{"formula": "chalcopyrite ZnSnN2", "case": "at 600 K", "xc": "r²SCAN", "median free path ℓ of the phonons that carry heat [nm]": 76, "median v_g (heat carriers) [km/s]": 3.4, "median relaxation time τ of the heat carriers [ps]": 20}
{"formula": "NaBa4B3N6", "sg": "Im-3m", "xc": "r²SCAN", "Na-projected ⟨ω_ph⟩ [cm⁻¹]": 174, "Ba-projected ⟨ω_ph⟩ [cm⁻¹]": 90, "B-projected ⟨ω_ph⟩ [cm⁻¹]": 752, "N-projected ⟨ω_ph⟩ [cm⁻¹]": 457}
{"formula": "BaCu2GeS4", "sg": "P3121", "xc": "r²SCAN", "remark": "signs depend on the cell's orientation", "linear electrooptic coefficient r11 (ionic term) [pm/V]": -0.74, "linear electrooptic coefficient r41 (ionic term) [pm/V]": -0.25}
{"formula": "TiAs2O7", "sg": "C2/c", "xc": "r²SCAN", "avg. on-site spring constant k of Ti [N/m]": 340, "avg. on-site spring constant k of As [N/m]": 757, "avg. on-site spring constant k of O [N/m]": 283}